Ge–Cs pair (neutral atoms, isolated), energies in the center-of-mass system, classical scattering by the repulsive branch of the lowest state identified by scalar-relativistic CCSD(T) (remark: not checked against measurements) → transport cross-section σ_tr at E = 100 eV 5.15 Å², transport cross-section σ_tr at E = 300 eV 3.12 Å²
GaN in the flat-layer P6_3/mmc-type hexagonal structure (planarity imposed), with Zn on 12.5% and Mo on 4.17% of cation sites, cell and ions relaxed to zero stress, single Ga40Zn6Mo2N48 SQS cell by DFT (r2SCAN) (remark: not checked against measurements) → lattice constant a 3.317 Å, lattice constant c 4.769 Å
free-standing β-Ga2O3 (001) slab (C2/m phase) with 6 cation layers, indexing cell 12.2 × 3.0 × 5.8 Å, surface cell 2×1, H2O coverage per face: 1 per 37 Å² by r2SCAN+rVV10 (remark: not checked against measurements) → effective coordination number (ECN) in cation layer 1 from the surface, top and bottom averaged 4.8, effective coordination number (ECN) in cation layer 2 from the surface, top and bottom averaged 4.9, effective coordination number (ECN) in cation layer 3 from the surface, top and bottom averaged 4.9
a-SiO2 slab with 4.1 surface OH per nm², reaction O-H* + HfCp(NMe2)3 → O-Hf(C5H5)(NMe2)2* + HNMe2 (HfCp(NMe2)3 = (cyclopentadienyl)tris(dimethylamido)hafnium) at a full inhibitor layer of 1,3-dimethylimidazol-2-ylidene (bound by IMe + H* → C5H9N2*; 0.7 per nm²), in-plane cell area 1.45 nm² by r2SCAN+rVV10 (remark: an unconfirmed saddle; one patch of a glass that a learned potential made; the slab has a lower form) → net Bader charge of the reacting O atom at the TS -1.55 e, net Bader charge of the reacting H atom at the TS 0.61 e, net Bader charge of the reacting Hf atom at the TS 2.36 e, net Bader charge of the reacting N atom at the TS -1.25 e
InGaZnO4 (amorphous), Ga atom (bonded to 4 O; 2.99 Å from the defect) at interstitial H (charge +1; as a hydroxyl; nearest metals Ga at 2.5 Å, Zn at 2.5 Å, Zn at 2.7 Å, Ga at 2.8 Å and Ga at 3.0 Å) by LAK on r2SCAN geometries (remark: such values missed their lab check; a learned potential made the glass; includes a lasting rearrangement of the glass) → nuclear quadrupole coupling constant C_Q of ⁷¹Ga 18.0 MHz
AlTiN2 (space group I41/amd), Ni(i) diffusion, atomically ordered alloy by RPBE on r2SCAN geometries (remark: not checked against measurements) → migration energy along [100] 1.18 eV, activation energy for migration in three dimensions 1.26 eV, dissolution energy of Ni at the rate-limiting saddle point (reference: bulk nickel) 6.98 eV
BHOH(ads) → BH(ads) + OH(ads) on Mo(110) by harmonic transition-state theory on RPBE//rev-vdW-DF2 → log10 of the forward rate constant in s⁻¹ at 200 °C 0.4, log10 of the forward rate constant in s⁻¹ at 300 °C 2.5, log10 of the forward rate constant in s⁻¹ at 400 °C 4.1, log10 of the reverse rate constant in s⁻¹ at 300 °C, per site at unit coverages 4.2
bare W(110) surface, reaction [C2H6N]* + Hf(OiPr)4 → OiPr* + [C2H6N]Hf(OiPr)3 (Hf(OiPr)4 = tetraisopropoxohafnium) at a full inhibitor layer of bis(dimethylamino)dimethylsilane (bound by SiMe2(NMe2)2 → SiC4H12N* + C2H6N*; 1.3 per nm²), 1.48 nm² surface unit cell, gas-phase pressure of 10 Pa by transition-state theory on r2SCAN+rVV10 (remark: not checked against measurements; from a constrained structure, not a true saddle; with estimated vibrations) → log10(r_net / s⁻¹) per site at 150 °C, competing reactions neglected -17.0, log10(r_net / s⁻¹) per site at 250 °C, competing reactions neglected -14.9, log10(r_net / s⁻¹) per site at 350 °C, competing reactions neglected -13.4
dissociation of MoOI4* into MoI4* and O* on Si-terminated hexagonal MoSi2(10-11) by harmonic transition-state theory on rev-vdW-DF2 (remark: this method missed its lab check on barriers; the surface itself rearranges; the saddle has no imaginary mode on a rigid slab; further bonds break past the saddle) → log10 of the reverse rate constant in s⁻¹ at 300 °C, per site at unit coverages 4.5
amorphous In-Ga-Zn oxide (In:Ga:Zn = 1:3:6), O atom (of a hydroxyl; neighbours Zn at 1.99 Å (which has 5 O), Zn at 2.00 Å (5 O), Ga at 2.21 Å (5 O); H at 0.989 Å; 0.99 Å from the defect) at interstitial H (charge -1; as a hydroxyl; nearest metals Zn at 2.4 Å, Zn at 2.4 Å, Zn at 2.6 Å, Ga at 2.7 Å and Ga at 2.8 Å) by HSE06 on r2SCAN geometries (remark: such values missed their lab check; a learned potential made the glass; metals trap two of the electrons, and in HSE06 such forms are almost never as stable as charge +1; includes a lasting rearrangement of the glass; the sign means little, as η is near 1) → ¹⁷O quadrupole coupling C_Q (eQV_zz/h) -4.19 MHz, η_Q 0.94
gas-phase ionizing electron–Al(O2CH)2 collision yielding Al(O2CH) + O2CH⁺ + 2e (fragment ion rearranged) by ωB97M-V//ωB97X-D3(BJ) (remark: not checked against measurements) → 0 K thermochemical threshold energy 11.15 eV
W at the (11-24)[1-100] symmetric tilt grain boundary in hcp Ru, substituting for Ru 1.2 Å from the boundary plane, one solute atom per 0.65 nm² by DFT (r2SCAN) (remark: this method missed its lab check) → E_seg vs. substitutional solute in bulk Ru (E_seg < 0: segregation favored) -0.05 eV
unsupported 6-cation-layer (001) slab cleaved from ferroelectric o-HfO2 (Pca21), polar axis: c, cell: 1x2 (52 Å²), adsorbates: OH⁻ (positive face) and H⁺ (negative face), pairs per cell: 2 by r2SCAN+rVV10 (remark: not checked against measurements) → d_1,2 (cation layers numbered from the P+ surface) 2.407 Å, d_2,3 (cation layers numbered from the P+ surface) 2.511 Å, d_3,4 (cation layers numbered from the P+ surface) 2.504 Å, d_4,5 (cation layers numbered from the P+ surface) 2.533 Å, d_5,6 (cation layers numbered from the P+ surface) 2.547 Å
AlMe2Cl adsorbed on fluorinated wurtzite ZnO(0001), with 5.6 bridging F per nm², undissociated, 0.92 molecules/nm² by rev-vdW-DF2//r2SCAN+rVV10 (remark: not checked against measurements; the slab has an unscreened polarization field; at best metastable, as a reacted form is lower in r2SCAN+rVV10; a bond of the surface opens) → E_ads (vs. ½ [AlMe2Cl]2) -1.55 eV
the gas-phase dissociative electron attachment e⁻ + PbCl → Pb⁻ + Cl by r2SCAN-D4//ωB97X-D3(BJ) (remark: not checked against measurements) → 0 K thermochemical threshold energy 2.70 eV
an isolated pair of neutral Co and Mo atoms, lowest electronic state found, spin-unrestricted by scalar-relativistic r2SCAN (remark: spin-contaminated, so the true ground state's may differ) → excess of α over β electrons at an interatomic distance of 2 Å 3
gas-phase reaction Cr(CO)6 → Cr(CO)5 + CO by a collision-limit estimate on PBE0-D3(BJ) (remark: not checked against measurements) → log10 of an upper bound on the high-pressure rate constant in s⁻¹ at 200 °C -1.3, log10 of an upper bound on the high-pressure rate constant in s⁻¹ at 300 °C 2.2, log10 of an upper bound on the high-pressure rate constant in s⁻¹ at 400 °C 4.7
alpha-gallium mononitride, N antisite on the Ga site, charge 0, C3v symmetry, local vibrational mode: the highest of 4 found about its light atoms by RPBE at r2SCAN's lattice (remark: the structure may be metastable in r2SCAN; further local modes may be missing; may depend on the cell's size and k-points; may lie within the host's longitudinal optical band) → mode frequency (harmonic) 745 cm^-1
Ta (elemental tantalum) (space group Im-3m), vacancy-mediated jump of one Nb solute atom into an adjacent vacant Ta site, 2.86 Å hop along (0.5, 0.5, 0.5) in fractional coordinates by RPBE + a wind-force scattering model (remark: the same calculation in r2SCAN missed its lab check; its sign is often wrong in transition metals) → electromigration wind-force coefficient K, Z*_wind × ρ, with j parallel to the jump vector (negative = force in the direction of electron flow) 124 micro-ohm cm
a free-standing (110) film of 2 cation layers cut from tetragonal (P42/nmc) ZrO2, indexed on a 3.6 × 3.6 × 5.2 Å cell, with 2 × (O replaced by 2 F) on each face per 26 Å² cell by r2SCAN+rVV10 (remark: not checked against measurements) → bulk energy difference ΔE, parent phase minus monoclinic (P21/c) phase 60.9 meV per cation
gaseous InBr, name: indium monobromide by ωB97X-D3(BJ) → Hirshfeld partial charge on indium 0.34 e, Hirshfeld partial charge on bromine -0.34 e
an extra Mg atom in porous organosilicate glass (SiCOH) with two methyl groups to three Si, Fermi level at mid-gap by r2SCAN+rVV10 on r2SCAN geometries (remark: not checked against measurements; the glass is a bond-switching model) → q of the most stable charge state 2 e
gas-phase dissociative electron attachment e⁻ + Ag(MeCp) → Ag⁻ + MeCp by B2GP-PLYP-D3(BJ)//ωB97X-D3(BJ) (remark: not checked against measurements) → 0 K thermochemical threshold energy 0.38 eV
aqueous-phase [Ni(H2O)6]2+, S = 1 state in an octahedral environment by B3LYP-D4/C-PCM with 12 explicit outer waters → average nickel–water bond length 2.108 Å, average number of HBs donated to the outer solvating waters 12, mean H-bond count with outer waters (solute as acceptor) 5.3
gas-phase dissociative electron attachment e⁻ + SnMe(OMe) → SnMe + OCH3⁻ by ωB97M-V//ωB97X-D3(BJ) (remark: not checked against measurements) → 0 K thermochemical threshold energy 1.85 eV
InSb (indium monoantimonide) (space group F-43m), extrinsic-type stacking fault on the (111) plane by DFT (r2SCAN) (remark: not checked against measurements) → fault energy per unit area 33.8 mJ/m², unrelaxed fault energy 34.6 mJ/m²
first intermediate in the aqueous cleavage of the Si-O bond of SiF2-O in the ring SiF2O(SiH2O)3 (a cluster model of SiO2) by HF2⁻, 3 further explicit waters, etchant at 1 mol/L, associative path; at this point: adduct by B3LYP-D4/C-PCM → internuclear distance of the scissile Si–O bond to the leaving group 1.671 Å
SiH3SiHSiH3* → SiH3SiH* + SiH3* on Si-terminated NiSi2(111) by RPBE//rev-vdW-DF2 (remark: not checked against measurements) → reaction energy at infinite separation of the adsorbed species -0.21 eV
As in place of one Ir atom 0.3 Å below the Al/Ir-terminated IrAl(110) surface, As relaxes off the site by rev-vdW-DF2 → height h of As above the top atoms of the bare surface 1.45 Å, As offset from the lattice site 2.10 Å, shortest d(As–Ir) 2.42 Å, shortest d(As–Al) 2.65 Å, Bader net atomic charge Q(As) -0.56 e, Δr_max (host atoms) 0.16 Å
gas-phase dissociation Co(acac)⁺ → Co⁺ + acac, acac: acetylacetonato by ωB97M-V//ωB97X-D3(BJ) (remark: not checked against measurements) → E_diss at 0 K 4.56 eV
amorphous In-Ga mixed oxide with a molar In-to-Ga ratio of 1:5, O atom (bonded to 3 Ga; 3.13 Å from the defect) at interstitial H (charge +1; as a hydroxyl; nearest metals Ga at 2.3 Å, Ga at 2.4 Å, Ga at 2.5 Å, In at 3.1 Å and In at 3.2 Å) by DFT (r2SCAN) (remark: such values missed their lab check; a learned potential made the glass) → ¹⁷O quadrupole coupling C_Q (eQV_zz/h) 4.80 MHz, η_Q 0.50
reaction In(CH3)3(g) + SiH4(g) → In(SiH3)(CH3)2(g) + CH4(g) by ωB97X-D3(BJ) → newly formed In–Si bond distance in product 1 2.55 Å, Mayer's bond order for the new indium-silicon bond in the first-listed product 0.92, first product's Hirshfeld charge on indium 0.51 e, H–C internuclear separation for the new bond in the second-listed product 1.10 Å, second-product Mayer bond order for the newly created H–C bond 1.00